{"formula": "V_Si near the fully strained Si0.5Ge0.5/Si(001) heterointerface", "case": "Si0.5Ge0.5 side of interface 1, d = 2.1 Å, NN = 2 Ge + 2 Si", "xc": "HSE06", "remark": "one site in one model; shallow levels aren't counted; a nearby site is lower; a lower state of another sort isn't counted", "stable charge with the Fermi level at the VBM of Si0.5Ge0.5 [e]": 0.00, "stable charge with the Fermi level at the CBM of Si0.5Ge0.5 [e]": -2}